First-principles data

Fe$_2$(SeO$_3$)$_3$ (space group P6$_3$/m) / r2SCAN+U and HSE06 / electronic contribution to the dielectric constant: 3.72 / ε$_{ion}$: 6.04 / index of refraction (n): 1.93 / birefringence: 0.118 / electronic zero-frequency reflectivity R(0): 0.100 / α$_{el}$: 22.8 Å³ per formula unit
Ba$_2$NdBiO$_6$ (space group C2/m) / HSE / electronic contribution to the dielectric constant: 4.15 / index of refraction (n): 2.04 / birefringence: 0.020 / electronic zero-frequency reflectivity R(0): 0.117 / α$_{el}$: 20.4 Å³ per formula unit
Ge$_4$Te$_3$Se (space group R3m) / r2SCAN and r2SCAN+rVV10 / electronic contribution to the dielectric constant: 36.1 / ε$_{ion}$: 56.4 / index of refraction (n): 6.01 / birefringence: 0.606 / electronic zero-frequency reflectivity R(0): 0.511 / α$_{el}$: 46.4 Å³ per formula unit
strontium vanadate chlorapatite (Sr$_5$V$_3$O$_{12}$Cl) / r²SCAN / electronic contribution to the dielectric constant: 3.33 / ε$_{ion}$: 7.44 / index of refraction (n): 1.83 / birefringence: 0.013 / electronic zero-frequency reflectivity R(0): 0.085 / α$_{el}$: 34.5 Å³ per formula unit
CaAl2SiO6 (space group Cc) / HSE / electronic contribution to the dielectric constant: 2.92 / index of refraction (n): 1.71 / birefringence: 0.031 / electronic zero-frequency reflectivity R(0): 0.068 / α$_{el}$: 9.80 Å³ per formula unit [lab value: CaAl2SiO6 (clinopyroxene, C2/c): refractive index = 1.71 (at 589 nm, least principal value)]
glaserite-type K$_3$LuV$_2$O$_8$ / r²SCAN / electronic contribution to the dielectric constant: 3.23 / ε$_{ion}$: 10.4 / index of refraction (n): 1.80 / birefringence: 0.017 / electronic zero-frequency reflectivity R(0): 0.081 / α$_{el}$: 22.7 Å³ per formula unit
AgIrF$_5$ (space group C2/c) / HSE / electronic contribution to the dielectric constant: 2.88 / index of refraction (n): 1.70 / birefringence: 0.115 / electronic zero-frequency reflectivity R(0): 0.067 / α$_{el}$: 10.1 Å³ per formula unit
BAsO$_3$ (space group P2$_1$/c) / r2SCAN and r2SCAN+rVV10 / electronic contribution to the dielectric constant: 3.17 / ε$_{ion}$: 2.70 / index of refraction (n): 1.78 / birefringence: 0.092 / electronic zero-frequency reflectivity R(0): 0.079 / α$_{el}$: 6.26 Å³ per formula unit